Compound  Space group  Functional  Result
TiV₅Ga₂  P-4m2  r2SCAN + spin-orbit coupling  orbital moments (spins along [0.10 0.10 1], Ti) -0.003 μB
Ti₄CoIr₃  I4/mmm  r2SCAN + spin-orbit coupling  magnetic anisotropy constant 0.028 MJ/m³; magnetic anisotropy energy 0.020 meV per magnetic atom